Task: estimate the HSE06 with spin–orbit coupling result for holes in LaOBr [#129].
Answer: thermopower at room temperature for a doping level of 1e+18 cm⁻³ 567 uV/K, thermopower at room temperature for a doping level of 1e+19 cm⁻³ 374 uV/K, thermopower at room temperature for a doping level of 1e+20 cm⁻³ 210 uV/K and thermopower at room temperature for a doping level of 1e+21 cm⁻³ 89 uV/K

Q: What does r2SCAN with spin–orbit coupling give for holes in CuGaTeS [#9] (remark: The undoped crystal's own electrons and holes change the coefficient by 10 μV/K or more up to 10¹⁸ per cm³ at 900 K, and the second set's often at heavier doping and lower temperature too. Those values hang on the gap, and on giving electrons and holes the same relaxation time. r2SCAN usually makes a gap too narrow. HSE06 gives these bands a gap of 1.55 eV)?
A: The thermopower at room temperature for a doping level of 1e+18 cm⁻³ is 420 uV/K, the thermopower at room temperature for a doping level of 1e+19 cm⁻³ is 235 uV/K, the thermopower at room temperature for a doping level of 1e+20 cm⁻³ is 111 uV/K and the thermopower at room temperature for a doping level of 1e+21 cm⁻³ is 60 uV/K.

Task: estimate the HSE06 with spin–orbit coupling result for electrons in InGeS3 [P-31m].
Answer: thermopower at room temperature for a doping level of 1e+18 cm⁻³ -293 uV/K, thermopower at room temperature for a doping level of 1e+19 cm⁻³ -121 uV/K and thermopower at room temperature for a doping level of 1e+20 cm⁻³ -32 uV/K

Q: What does HSE06 with spin–orbit coupling give for electrons in CaIn2As2 [R-3m]?
A: The thermopower at room temperature for a doping level of 1e+18 cm⁻³ is -159 uV/K, the thermopower at room temperature for a doping level of 1e+19 cm⁻³ is -97 uV/K and the thermopower at room temperature for a doping level of 1e+20 cm⁻³ is -60 uV/K.

Task: estimate the r2SCAN with spin–orbit coupling result for holes in Ti(SeO3)2 [#14].
Answer: thermopower at room temperature for a doping level of 1e+18 cm⁻³ 753 uV/K, thermopower at room temperature for a doping level of 1e+19 cm⁻³ 555 uV/K, thermopower at room temperature for a doping level of 1e+20 cm⁻³ 359 uV/K and thermopower at room temperature for a doping level of 1e+21 cm⁻³ 180 uV/K

Task: estimate the HSE06 with spin–orbit coupling result for holes in BaSrCr2O8 [#148].
Answer: thermopower at room temperature for a doping level of 1e+18 cm⁻³ 779 uV/K, thermopower at room temperature for a doping level of 1e+19 cm⁻³ 580 uV/K, thermopower at room temperature for a doping level of 1e+20 cm⁻³ 383 uV/K and thermopower at room temperature for a doping level of 1e+21 cm⁻³ 191 uV/K

Q: What does r2SCAN with spin–orbit coupling give for holes in BaBiO2(NO3) [Cm]?
A: The thermopower at room temperature for a doping level of 1e+18 cm⁻³ is 616 uV/K, the thermopower at room temperature for a doping level of 1e+19 cm⁻³ is 418 uV/K, the thermopower at room temperature for a doping level of 1e+20 cm⁻³ is 227 uV/K and the thermopower at room temperature for a doping level of 1e+21 cm⁻³ is 73 uV/K.

Q: What does HSE06 with spin–orbit coupling give for holes in BaAgAuSiTe4 [#5]?
A: The thermopower at room temperature for a doping level of 1e+18 cm⁻³ is 406 uV/K, the thermopower at room temperature for a doping level of 1e+19 cm⁻³ is 210 uV/K and the thermopower at room temperature for a doping level of 1e+20 cm⁻³ is 60 uV/K.

Task: estimate the HSE06 with spin–orbit coupling result for holes in MgZnS2 [#8].
Answer: thermopower at room temperature for a doping level of 1e+18 cm⁻³ 613 uV/K, thermopower at room temperature for a doping level of 1e+19 cm⁻³ 417 uV/K, thermopower at room temperature for a doping level of 1e+20 cm⁻³ 231 uV/K and thermopower at room temperature for a doping level of 1e+21 cm⁻³ 91 uV/K

Task: estimate the r2SCAN with spin–orbit coupling result for holes in YBi3V4O16 [#21].
Answer: thermopower at room temperature for a doping level of 1e+18 cm⁻³ 642 uV/K, thermopower at room temperature for a doping level of 1e+19 cm⁻³ 444 uV/K, thermopower at room temperature for a doping level of 1e+20 cm⁻³ 250 uV/K and thermopower at room temperature for a doping level of 1e+21 cm⁻³ 75 uV/K

Q: What does r2SCAN with spin–orbit coupling give for electrons in the conduction band of Ba2TiS4 [#11]?
A: The thermopower at room temperature for a doping level of 1e+18 cm⁻³ is -620 uV/K, the thermopower at room temperature for a doping level of 1e+19 cm⁻³ is -422 uV/K, the thermopower at room temperature for a doping level of 1e+20 cm⁻³ is -225 uV/K and the thermopower at room temperature for a doping level of 1e+21 cm⁻³ is -49 uV/K.

Q: What does HSE06 with spin–orbit coupling give for holes in Sc2Te3 [#148]?
A: The thermopower at room temperature for a doping level of 1e+18 cm⁻³ is 342 uV/K, the thermopower at room temperature for a doping level of 1e+19 cm⁻³ is 170 uV/K and the thermopower at room temperature for a doping level of 1e+20 cm⁻³ is 55 uV/K.

Task: estimate the r2SCAN with spin–orbit coupling result for holes in BiN2F5 [#71] (remark: The holes are so heavy that they may hop rather than move in bands, which the calculation assumes).
Answer: thermopower at room temperature for a doping level of 1e+18 cm⁻³ 830 uV/K, thermopower at room temperature for a doping level of 1e+19 cm⁻³ 631 uV/K, thermopower at room temperature for a doping level of 1e+20 cm⁻³ 433 uV/K and thermopower at room temperature for a doping level of 1e+21 cm⁻³ 230 uV/K

Task: estimate the HSE06 with spin–orbit coupling result for electrons in the conduction band of hexagonal WO3 [#191].
Answer: thermopower at room temperature for a doping level of 1e+18 cm⁻³ -475 uV/K, thermopower at room temperature for a doping level of 1e+19 cm⁻³ -291 uV/K, thermopower at room temperature for a doping level of 1e+20 cm⁻³ -148 uV/K and thermopower at room temperature for a doping level of 1e+21 cm⁻³ -25 uV/K

Q: What does r2SCAN with spin–orbit coupling give for holes in Y4N2SeS2 [#12]?
A: The thermopower at room temperature for a doping level of 1e+18 cm⁻³ is 494 uV/K, the thermopower at room temperature for a doping level of 1e+19 cm⁻³ is 299 uV/K, the thermopower at room temperature for a doping level of 1e+20 cm⁻³ is 128 uV/K and the thermopower at room temperature for a doping level of 1e+21 cm⁻³ is 30 uV/K.

Q: What does r2SCAN with spin–orbit coupling give for electrons in BiRhS [P213] (remark: The undoped crystal's own electrons and holes change the coefficient by 10 μV/K or more up to 10¹⁹ per cm³ at 600 K and up to 10²⁰ at 900 K, and the second set's often at heavier doping and lower temperature too. Those values, of which some even have their sign reversed, hang on the gap, and on giving electrons and holes the same relaxation time. r2SCAN usually makes a gap too narrow. HSE06 gives these bands a gap of 0.74 eV)?
A: The thermopower at room temperature for a doping level of 1e+18 cm⁻³ is -658 uV/K, the thermopower at room temperature for a doping level of 1e+19 cm⁻³ is -461 uV/K, the thermopower at room temperature for a doping level of 1e+20 cm⁻³ is -270 uV/K and the thermopower at room temperature for a doping level of 1e+21 cm⁻³ is -104 uV/K.

Q: What does r2SCAN with spin–orbit coupling give for holes in CaPtGe2 [#71] (remark: The undoped crystal's own electrons and holes change the coefficient by 10 μV/K or more up to 10²¹ per cm³ at 300 K, up to 10²¹ at 600 K and up to 10²¹ at 900 K, and the second set's often at heavier doping and lower temperature too. Those values, of which some even have their sign reversed, hang on the overlap, and on giving electrons and holes the same relaxation time. HSE06 gives these bands no gap)?
A: The thermopower at room temperature for a doping level of 1e+18 cm⁻³ is -7 uV/K, the thermopower at room temperature for a doping level of 1e+19 cm⁻³ is -7 uV/K, the thermopower at room temperature for a doping level of 1e+20 cm⁻³ is -7 uV/K and the thermopower at room temperature for a doping level of 1e+21 cm⁻³ is -10 uV/K.

Q: What does HSE06 with spin–orbit coupling give for electrons in Mg2CoH5 [P4/nmm]?
A: The thermopower at room temperature for a doping level of 1e+18 cm⁻³ is -517 uV/K, the thermopower at room temperature for a doping level of 1e+19 cm⁻³ is -321 uV/K, the thermopower at room temperature for a doping level of 1e+20 cm⁻³ is -141 uV/K and the thermopower at room temperature for a doping level of 1e+21 cm⁻³ is -37 uV/K.

Task: estimate the HSE06 with spin–orbit coupling result for electrons in Ba2AuAs [Fm-3m].
Answer: thermopower at room temperature for a doping level of 1e+18 cm⁻³ -460 uV/K, thermopower at room temperature for a doping level of 1e+19 cm⁻³ -265 uV/K, thermopower at room temperature for a doping level of 1e+20 cm⁻³ -100 uV/K and thermopower at room temperature for a doping level of 1e+21 cm⁻³ -28 uV/K

Task: estimate the r2SCAN with spin–orbit coupling result for electrons in Ba3Sn2O7 [I4/mmm].
Answer: thermopower at room temperature for a doping level of 1e+18 cm⁻³ -373 uV/K, thermopower at room temperature for a doping level of 1e+19 cm⁻³ -186 uV/K and thermopower at room temperature for a doping level of 1e+20 cm⁻³ -59 uV/K

Q: What does HSE06 with spin–orbit coupling give for holes in InAl3N4 [Cm]?
A: The thermopower at room temperature for a doping level of 1e+18 cm⁻³ is 633 uV/K, the thermopower at room temperature for a doping level of 1e+19 cm⁻³ is 435 uV/K, the thermopower at room temperature for a doping level of 1e+20 cm⁻³ is 239 uV/K and the thermopower at room temperature for a doping level of 1e+21 cm⁻³ is 68 uV/K.

Q: What does HSE06 with spin–orbit coupling give for electrons in the conduction band of ZnInAlF6 [#74]?
A: The thermopower at room temperature for a doping level of 1e+18 cm⁻³ is -602 uV/K, the thermopower at room temperature for a doping level of 1e+19 cm⁻³ is -405 uV/K, the thermopower at room temperature for a doping level of 1e+20 cm⁻³ is -216 uV/K and the thermopower at room temperature for a doping level of 1e+21 cm⁻³ is -83 uV/K.

Task: estimate the r2SCAN with spin–orbit coupling result for holes in SrLaGa3O7 [#35].
Answer: thermopower at room temperature for a doping level of 1e+18 cm⁻³ 622 uV/K, thermopower at room temperature for a doping level of 1e+19 cm⁻³ 425 uV/K, thermopower at room temperature for a doping level of 1e+20 cm⁻³ 238 uV/K and thermopower at room temperature for a doping level of 1e+21 cm⁻³ 98 uV/K

Q: What does r2SCAN with spin–orbit coupling give for electrons in the conduction band of monoclinic Ba2MgSi2O7?
A: The thermopower at room temperature for a doping level of 1e+18 cm⁻³ is -395 uV/K, the thermopower at room temperature for a doping level of 1e+19 cm⁻³ is -205 uV/K and the thermopower at room temperature for a doping level of 1e+20 cm⁻³ is -65 uV/K.

Q: What does r2SCAN with spin–orbit coupling give for holes in CuSnIrS4 [#74] (remark: The undoped crystal's own electrons and holes change the coefficient by 10 μV/K or more up to 10¹⁹ per cm³ at 900 K, and the second set's often at heavier doping and lower temperature too. Those values hang on the gap, and on giving electrons and holes the same relaxation time. r2SCAN usually makes a gap too narrow. HSE06 gives these bands a gap of 1.54 eV)?
A: The thermopower at room temperature for a doping level of 1e+18 cm⁻³ is 586 uV/K, the thermopower at room temperature for a doping level of 1e+19 cm⁻³ is 388 uV/K, the thermopower at room temperature for a doping level of 1e+20 cm⁻³ is 199 uV/K and the thermopower at room temperature for a doping level of 1e+21 cm⁻³ is 54 uV/K.

Task: estimate the HSE06 with spin–orbit coupling result for holes in SrCuScSe2S [#63].
Answer: thermopower at room temperature for a doping level of 1e+18 cm⁻³ 429 uV/K, thermopower at room temperature for a doping level of 1e+19 cm⁻³ 240 uV/K, thermopower at room temperature for a doping level of 1e+20 cm⁻³ 105 uV/K and thermopower at room temperature for a doping level of 1e+21 cm⁻³ 44 uV/K

Task: estimate the HSE06 with spin–orbit coupling result for electrons in the conduction band of Dion–Jacobson perovskite RbSr2Nb3O10.
Answer: thermopower at room temperature for a doping level of 1e+18 cm⁻³ -431 uV/K, thermopower at room temperature for a doping level of 1e+19 cm⁻³ -233 uV/K and thermopower at room temperature for a doping level of 1e+20 cm⁻³ -57 uV/K

Task: estimate the r2SCAN with spin–orbit coupling result for holes in orthorhombic CaGe2O5 (remark: The holes are so heavy that they may hop rather than move in bands, which the calculation assumes).
Answer: thermopower at room temperature for a doping level of 1e+18 cm⁻³ 796 uV/K, thermopower at room temperature for a doping level of 1e+19 cm⁻³ 598 uV/K, thermopower at room temperature for a doping level of 1e+20 cm⁻³ 400 uV/K and thermopower at room temperature for a doping level of 1e+21 cm⁻³ 205 uV/K

Task: estimate the r2SCAN with spin–orbit coupling result for holes in Yb4Mg4Fe3H22 [#215] (remark: The undoped crystal's own electrons and holes change the coefficient by 10 μV/K or more up to 10²¹ per cm³ at 300 K, up to 10²¹ at 600 K and up to 10²¹ at 900 K, and the second set's often at heavier doping and lower temperature too. Those values, of which some even have their sign reversed, hang on the gap, and on giving electrons and holes the same relaxation time. r2SCAN can close a real gap. HSE06 gives these bands a gap of 1.35 eV; The holes are so heavy that they may hop rather than move in bands, which the calculation assumes).
Answer: thermopower at room temperature for a doping level of 1e+18 cm⁻³ -102 uV/K, thermopower at room temperature for a doping level of 1e+19 cm⁻³ -102 uV/K, thermopower at room temperature for a doping level of 1e+20 cm⁻³ -104 uV/K and thermopower at room temperature for a doping level of 1e+21 cm⁻³ -119 uV/K

Task: estimate the HSE06 with spin–orbit coupling result for holes in Ag2CdSnTe3S [#8].
Answer: thermopower at room temperature for a doping level of 1e+18 cm⁻³ 386 uV/K, thermopower at room temperature for a doping level of 1e+19 cm⁻³ 208 uV/K, thermopower at room temperature for a doping level of 1e+20 cm⁻³ 96 uV/K and thermopower at room temperature for a doping level of 1e+21 cm⁻³ 55 uV/K

Task: estimate the r2SCAN with spin–orbit coupling result for electrons in the conduction band of Cd3ZnS4 [#215].
Answer: thermopower at room temperature for a doping level of 1e+18 cm⁻³ -266 uV/K, thermopower at room temperature for a doping level of 1e+19 cm⁻³ -102 uV/K and thermopower at room temperature for a doping level of 1e+20 cm⁻³ -27 uV/K

Task: estimate the r2SCAN with spin–orbit coupling result for holes in SnGe3Te4 [#160] (remark: The undoped crystal's own electrons and holes change the coefficient by 10 μV/K or more up to 10¹⁸ per cm³ at 300 K, up to 10¹⁹ at 600 K and up to 10¹⁹ at 900 K, and the second set's often at heavier doping and lower temperature too. Those values hang on the gap, and on giving electrons and holes the same relaxation time. r2SCAN usually makes a gap too narrow. HSE06 gives these bands a gap of 0.17 eV).
Answer: thermopower at room temperature for a doping level of 1e+18 cm⁻³ 172 uV/K, thermopower at room temperature for a doping level of 1e+19 cm⁻³ 80 uV/K and thermopower at room temperature for a doping level of 1e+20 cm⁻³ 108 uV/K